Crystal	Space group	Case	Method	Remark	Defect formation enthalpy ΔHf [eV]
Ga8Te3Se4S	Pm	neutral S antisite on the Te site (STe) (site 2 of 3), 32 atoms per supercell, pure elements as reference	LDA	doubtful: it includes the strain energy of another functional's geometry	-0.72
TiMnIrGe	F-43m	neutral Ge antisite on the Ir site (GeIr), 32 atoms per supercell, pure elements as reference	r2SCAN+rVV10	-	3.76
MgHgZn4S6	P3m1	neutral interstitial Li atom (Li_i), 36 atoms per supercell, pure elements as reference	PET-MAD-S 1.6 (machine-learned potential)	-	-0.52
LaRh2ZnSi	P4/nmm	neutral Si vacancy (VSi), 30 atoms per supercell, pure elements as reference	HSE06	doubtful: it includes the strain energy of another functional's geometry	3.62